Computed values

At the PET-OMat-S (machine-learned potential) level, ordered Mg<sub>0.75</sub>Zn<sub>0.25</sub>O (P-6m2) (biaxially strained by +1.5% in the (0001) plane) shows a volume of 11.7 Å³ per atom.